## TaTi2Si3C6 in P3m1, Bi(Ti) (site 2 of 2), 1/6 substitution
revTPSS results
remark: doubtful: the average over energy may be far from the value at the Fermi level itself, and can even change the other way
mean density of states in a window of roughly ±0.4 eV centred on E_F: 0.201 states/eV per atom

## Nb2W3Mo2 in Fmm2
DFT (LDA) results
mean density of states in a window of roughly ±0.4 eV centred on E_F: 0.584 states/eV per atom